Computed values

## SnSiGe2 [R3m], (11-20) surface, 8.2 Å film, hydrogen-capped
GGA-PBE results
calculated band-gap energy: 1.06 eV